Simulation summary

| crystal | space group | case | method | remark | result |
|---|---|---|---|---|---|
| Bi5Cu4S10 | C2/m | r2SCAN structure, axes b < c < a | LAK + Boltzmann transport with a constant mean free path | not checked against measurements | relative resistivity change in a transverse magnetic field (orbital effect, averaged over three axes, B times mean free path of 100 T nm) 3.6 %; relative resistivity change in a transverse magnetic field (orbital effect, averaged over three axes, B times mean free path of 1000 T nm) 87 %; longitudinal orbital MR (three-axis average, field × mean free path = 100 T nm) 1.9 %; longitudinal orbital MR (three-axis average, field × mean free path = 1000 T nm) 30 % |
| ruthenium interstitial in amorphous WN | - | inserted into the largest voids, then relaxed, average over sites | RPBE on r2SCAN geometries | not checked against measurements; a learned potential made the glass | E_sol vs. bulk Ru 0.98 eV |
| clean α-Al2O3(0001) | - | surface Al atom (bonded to 5 O; 1.5 Å below the adsorbate-free surface's top heavy atom; one of 2 alike) beside the adsorbed product of the step HfCl3* → HfCl2* + Cl* (earlier: HfCl4 dissociates at its bond to Cl), θ = 0.73 nm⁻² | PBEsol ΔSCF on r2SCAN+rVV10 geometries | its lab check passed, but had no case like this; its calibration, in a metal, may not carry over; the product may have lower forms | Al 2p3/2 core-level binding energy (CLBE, from the surface's pre-adsorption vacuum level, aligned to one measured peak) 78.70 eV |
| transition state for the oxidative addition reaction W(CO)5 + CH3OH → WH(CH3O)(CO)5 in the gas phase | - | on the singlet potential energy surface | ωB97X-D3(BJ) | - | magnitude of the imaginary vibrational frequency 1188 cm^-1; C···H separation in the additional bonding contact between the reactants 1.80 Å; C-H MBO (additional reactant–reactant bond) 0.16; sum of Hirshfeld atomic charges Σq over the fragment from reactant 1 0.16 e |
| V_O defect in amorphous In-Zn oxide, In/Zn = 1/1 | - | averaged across sites | DD-PBE0 | a learned potential made the glass; not checked against measurements; leaves out sites that trap nothing, so probably too deep for the whole film; some of its traps are shallow in r2SCAN, and may ionise in a larger cell | (2+/0) level's depth below the conduction band minimum 0.02 eV; depth of the ε(+2/0) transition level below the CBM, after any downhill hop at each charge -0.12 eV; ε(+2/0) below the CBM, with both charge states at the same site 0.16 eV |
| gas-phase cleavage of SiCl(NCO)⁺ into SiCl and NCO with charge retention on NCO | - | - | ωB97M-V//ωB97X-D3(BJ) | not checked against measurements | energy of dissociation at 0 K 7.08 eV |
| wurtzite ZnO doped with 33.3% Mg on the cation sites | - | ε = +2% (biaxial), (0001) film, Zn32Mg16O48 SQS supercell, collective wurtzite-to-wurtzite inversion via the layered-hexagonal geometry | HSE06 on r2SCAN+rVV10 geometries | not checked against measurements | polarization reversal barrier 135.6 meV per formula unit |
| isolated slab with 6 metal-atom layers built from bulk antipolar Pbca Hf0.5Zr0.5O2 in the (001) orientation | - | clean film at a biaxial strain of -3%, Hf planes alternating with Zr planes, indexed to a 10.0 × 5.2 × 5.1 Å bulk cell | r2SCAN+rVV10 | not checked against measurements | surface energy per unit area (mean of both faces, relative to the equally strained crystal) 2.12 J/m^2; excess energy over the strain-free bulk monoclinic polymorph (P21/c) 664.9 meV per cation; energy of the equally strained parent crystal relative to the unstrained bulk monoclinic (P21/c) phase 119.2 meV per cation; absolute electrostatic potential energy difference between the vacuum regions on either side of the slab 0.00 eV |